crystal & symmetry & method & formation energy [eV per atom] \\
\hline
HgMgTe₂ & #15 & r²SCAN+rVV10 & -0.5 \\